Si DB backed by three C atoms near the 4H-SiC(1-100)/SiO2 interface, 0.3 Å into the 4H-SiC from interface 2, total charge 0, reaction: Si• + H2 → Si-H + H
functional: HISS + transition-state theory with a kT/h prefactor
remark: one path at one site in one model; the same calculation in HSE06 missed its lab check
log10(k_forward [s⁻¹]), ZPE included, at 125 °C: 5.1
log10(k_forward [s⁻¹]), ZPE included, at 400 °C: 8.5